PBE0-D3(BJ) on r2SCAN+rVV10 geometries gives the reaction Si-O + H2 → Si-H + H-O of one molecule with one Si-O bond in SiO2 in non-crystalline form (bond with the minimum transition-state energy among those sampled) (remark: barely checked against measurements; a learned potential made the glass; probably about 0.2 eV too low, to judge by coupled cluster on molecules) an activation barrier (from the molecule's lowest state beside the bond) of 1.87 eV.